First-principles data

HfTiN (space group No. 65), Ti_Hf× center, supercell size: 24 atoms; DFT-LDA; density of states N(E) averaged over approximately EF ± 0.4 eV 0.499 states/eV per atom
TaWCN (space group Pmm2), P substituting for C, 1 in 8; r2SCAN meta-GGA (remark: doubtful: the average over energy may be far from the value at the Fermi level itself, and can even change the other way); density of states N(E) averaged over approximately EF ± 0.4 eV 0.088 states/eV per atom
TaNbC2 (space group R-3m), neutral Nb vacancy, 28-atom cell; r2SCAN meta-GGA; density of states N(E) averaged over approximately EF ± 0.4 eV 0.264 states/eV per atom
In2MnFeO6 (space group No. 187), V_O× center (next to 3 Fe), supercell size: 30 atoms; DFT (PBEsol); density of states N(E) averaged over approximately EF ± 0.4 eV 0.315 states/eV per atom; degree of spin polarisation around EF -32.95 %; total spin magnetic moment of the cell 19.7 μB; maximum site-projected spin moment 3.445 μB
HfMo2 (space group No. 227); LAK; density of states N(E) averaged over approximately EF ± 0.4 eV 0.533 states/eV per atom
SrCu2Sb2 (space group P4/nmm); revPBE; density of states N(E) averaged over approximately EF ± 0.4 eV 0.308 states/eV per atom
HfTi3Si4 (space group No. 6); r2SCAN meta-GGA; density of states N(E) averaged over approximately EF ± 0.4 eV 0.340 states/eV per atom
Nb3Mo3Al2C4 (space group No. 164); DFT (PBEsol); density of states N(E) averaged over approximately EF ± 0.4 eV 0.479 states/eV per atom
Hg2STe (space group R3m); DFT (PBEsol); density of states N(E) averaged over approximately EF ± 0.4 eV 0.081 states/eV per atom
CrNiSe2 (space group No. 164), Bi_Se center, site fraction 1/18; r2SCAN meta-GGA; density of states N(E) averaged over approximately EF ± 0.4 eV 0.403 states/eV per atom; degree of spin polarisation around EF 60.98 %; total spin magnetic moment of the cell 19.17 μB; maximum site-projected spin moment 3.064 μB
B2 ScAg (space group Pm-3m); DFT (PBEsol) (remark: doubtful: the average over energy may be far from the value at the Fermi level itself, and can even change the other way); density of states N(E) averaged over approximately EF ± 0.4 eV 0.985 states/eV per atom
TiRu (space group No. 166); DFT (PBEsol); density of states N(E) averaged over approximately EF ± 0.4 eV 0.283 states/eV per atom; orientationally averaged unscreened plasma frequency 4.970 eV; unscreened plasma energy in the basal plane 4.971 eV; Drude ħω_p (c-axis component) 4.966 eV; direction-averaged resistivity scaling figure of merit (ρ0λ) 14.54 10⁻¹⁶ Ω m²; ρ0λ within the basal plane 14.53 10⁻¹⁶ Ω m²